tetragonal Ba2CaO2I2 [I4/mmm]; r2SCAN+rVV10; formation energy from the elements -2.66 eV/atom
triclinic potassium trithiostannate [P-1]; PBEsol; formation energy from the elements -0.93 eV/atom
monoclinic Cu8PdO9 [C2/c]; HSE06; formation energy from the elements -0.70 eV/atom
rhombohedral Cu7Sn6 [R32]; r2SCAN; formation energy from the elements 0.02 eV/atom
tetragonal Ge2SeS3 [P42/nmc]; r2SCAN+rVV10; formation energy from the elements -0.35 eV/atom
tetragonal Sm3Er2Pt2Pb [I-42m]; r2SCAN; formation energy from the elements -0.95 eV/atom
cubic Y3Ga3Ir2O12 [Ia-3d]; r2SCAN; formation energy from the elements -2.42 eV/atom
trigonal HgZnTi5N4 [P3m1]; r2SCAN; formation energy from the elements -1.47 eV/atom
cubic Li5IrPd4In6 [F-43m]; r2SCAN+rVV10; formation energy from the elements -0.49 eV/atom
trigonal MgSn5Si4Te12 [P312]; r2SCAN+rVV10; formation energy from the elements -0.22 eV/atom
tetragonal Li2MgZnSb2 [P-4m2]; r2SCAN+rVV10; formation energy from the elements -0.54 eV/atom
orthorhombic Ba3Ge4Se [Pnma]; r2SCAN; formation energy from the elements -1.07 eV/atom
Tl2O3 [Ia-3]; r2SCAN; formation energy from the elements -0.78 eV/atom [measured: formation enthalpy = -394.6 kJ/mol (Mn2O3 type (D5_3), 298 K)]
tetragonal HfRu2In2 [I4/mmm]; r2SCAN; formation energy from the elements -0.37 eV/atom
monoclinic Na2Mg2NiAl22Ti2O41 [C2/m]; r2SCAN; formation energy from the elements -3.16 eV/atom
ReC [Pm-3m]; r2SCAN; formation energy from the elements 0.59 eV/atom
monoclinic Mo4SiB4 [C2], spin-unpolarized; r2SCAN; formation energy from the elements -0.41 eV/atom
orthorhombic WSiO5 [Pna21]; r2SCAN; formation energy from the elements -2.56 eV/atom
tetragonal Nb5CuSn4 [P4/mmm]; r2SCAN+rVV10; formation energy from the elements 0.09 eV/atom
orthorhombic Cs2CuMnSe2S2 [Fdd2]; r2SCAN; formation energy from the elements -0.94 eV/atom
CaPb2S3 [Immm]; r2SCAN+rVV10; formation energy from the elements -1.26 eV/atom
orthorhombic lithium dimolybdate [Cmc21]; r2SCAN+rVV10; formation energy from the elements -2.07 eV/atom
monoclinic Dy2O3 [C2/m]; r2SCAN; formation energy from the elements -3.88 eV/atom [measured: Dy2O3 (Ia-3): formation enthalpy = -1863.1 kJ/mol (298 K)]
cubic Lu3Sb5O12 [I-43m]; r2SCAN; formation energy from the elements -2.38 eV/atom
BiIn15Mo8O48 [Cmm2]; HSE06; formation energy from the elements -1.65 eV/atom
hexagonal Re2RuN [P-6m2]; r2SCAN; formation energy from the elements -0.02 eV/atom
C54 niobium disilicide; r2SCAN; formation energy from the elements -0.51 eV/atom [measured: NbSi2 (P6222): formation enthalpy = -32.1 kcal/mol (298 K)]
WCoP [Pnma]; r2SCAN+rVV10; formation energy from the elements -0.39 eV/atom
hexagonal zinc sulphide; r2SCAN+rVV10; formation energy from the elements -0.97 eV/atom [measured: ZnS (zinc blende, F-43m): formation enthalpy = -203 kJ/mol (298 K)]
trigonal LiGdMg2Mo6O16 [P3m1]; r2SCAN+U; formation energy from the elements -2.31 eV/atom
CaBe2N2 [I4/mcm], no spin; r2SCAN; formation energy from the elements -1.25 eV/atom
tetragonal Zn15Pb2Ge13Si2As32 [P-4]; HSE06; formation energy from the elements -0.18 eV/atom